{"compound": "B1 Hf3", "space_group": "Pnma, no. 62", "system": "compare: mixture", "method": "BEEF-vdW", "E_f (BEEF-vdW) [eV atom⁻¹]": -0.359, "σ(ΔE_f) over the BEEF-vdW ensemble [eV atom⁻¹]": 0.046, "ensemble error estimate for the energy with respect to the mixture of competing phases [meV/atom]": 9, "proportion of ensemble members predicting it to be more stable than the competing-phase mixture [%]": 2}
{"compound": "Ba2 Ga1 Se3", "space_group": "C2/m, no. 12", "method": "r2SCAN", "formation energy per atom [eV atom⁻¹]": -1.79}
{"compound": "Mg4 O5 V1", "space_group": "I4/m, no. 87", "method": "r2SCAN+U", "volume per atom [A^3/atom]": 9.5}
{"compound": "Ge1 Mo2 N4", "space_group": "Fdd2, no. 43", "method": "r2SCAN", "formation energy per atom [eV atom⁻¹]": -0.39}
{"compound": "ScAlTiO5", "space_group": "Cc", "method": "r2SCAN", "volume per atom [A^3/atom]": 10.3}
{"compound": "Mo1 N5 Zr3", "space_group": "P-4, no. 81", "method": "r2SCAN", "volume per atom [A^3/atom]": 12.6}
{"compound": "Ba3IrO6", "space_group": "R-3", "method": "HSE06", "calculated smallest direct gap [eV]": 1.97, "ρ [g/cm3]": 6.62, "energy relative to competing phases [meV/atom]": 9}
{"compound": "SiO2 (silicon dioxide)", "space_group": "I-43m, no. 217", "system": "(4 1 1) face", "observed": "SiO2 (phase not stated): mean surface energy 0.307 J/m² (silica)", "method": "r2SCAN", "surface energy per unit area [J/m2]": 1.35}
{"compound": "Hg2In2Se3", "space_group": "R-3m", "method": "r2SCAN+rVV10", "net spin moment [Bohr magnetons per atom]": 0.00}
{"compound": "Ba6Si2OS", "space_group": "C2/m", "method": "r2SCAN+rVV10", "formation energy per atom [eV atom⁻¹]": -1.21}
{"compound": "C2 Cr1 Mo1", "space_group": "Pmm2, no. 25", "method": "PBEsol", "ρ [g/cm3]": 7.80, "energy relative to competing phases [meV/atom]": 94, "electronic density of states at the Fermi level N(E_F) [per eV per atom]": 0.28}
{"compound": "Ga2 Ir1 O5", "space_group": "R-3m, no. 166", "method": "r2SCAN", "ρ [g/cm3]": 6.68, "energy relative to competing phases [meV/atom]": 254, "cohesive energy per atom [eV atom⁻¹]": 4.78, "electronic density of states at the Fermi level N(E_F) [per eV per atom]": 0.34}